Computed values

When platinum silver fluoride (Pt₈Ag₁₄F) [R-3m] is calculated with r2SCAN, the D_calc is 13.99 g cm⁻³, the formation energy with respect to competing phases is 10 meV atom⁻¹, the cohesive energy is 3.92 eV/atom and the density of states at the Fermi level is 0.34 per eV per atom.